Computed values

Within r2SCAN+rVV10, a free-standing (110) film of 7 cation layers cut from monoclinic (P21/c) HfO2 (bare) (remark: not checked against measurements) is found to have an effective coordination number in cation layer 1, counted from the surface with the higher vacuum level of 4.5, an effective coordination number in cation layer 2, counted from the surface with the higher vacuum level of 6.6, an effective coordination number in cation layer 3, counted from the surface with the higher vacuum level of 6.7, an effective coordination number in cation layer 4, counted from the surface with the higher vacuum level of 6.7, an effective coordination number in cation layer 5, counted from the surface with the higher vacuum level of 6.8 and an effective coordination number in cation layer 6, counted from the surface with the higher vacuum level of 6.5.
an unsupported (111) nanosheet comprising 8 cationic layers of m-Hf0.5Zr0.5O2 (P21/c) (Hf and Zr in alternate planes, with 4 × (O replaced by 2 F) on each face per 49 Å² cell) was studied in r2SCAN+rVV10 (remark: not checked against measurements), where its effective coordination number in cation layer 1, counted from the surface with the higher vacuum level equals 6.2, its effective coordination number in cation layer 2, counted from the surface with the higher vacuum level equals 6.7, its effective coordination number in cation layer 3, counted from the surface with the higher vacuum level equals 6.7, its effective coordination number in cation layer 4, counted from the surface with the higher vacuum level equals 6.8, its effective coordination number in cation layer 5, counted from the surface with the higher vacuum level equals 6.8 and its effective coordination number in cation layer 6, counted from the surface with the higher vacuum level equals 6.7.
a freestanding (100)-oriented tetragonal ZrO2 (P42/nmc) thin film with a thickness of 8 cation layers (indexed on a 3.6 × 3.6 × 5.2 Å cell, 1×2 cell, bare) was studied in r2SCAN+rVV10 (remark: not checked against measurements; it may have no barrier to the lower form; only metastable), where its effective coordination number in cation layer 1, counted from the surface with the higher vacuum level equals 5.5, its effective coordination number in cation layer 2, counted from the surface with the higher vacuum level equals 6.3, its effective coordination number in cation layer 3, counted from the surface with the higher vacuum level equals 7.0, its effective coordination number in cation layer 4, counted from the surface with the higher vacuum level equals 6.6, its effective coordination number in cation layer 5, counted from the surface with the higher vacuum level equals 6.8 and its effective coordination number in cation layer 6, counted from the surface with the higher vacuum level equals 6.4.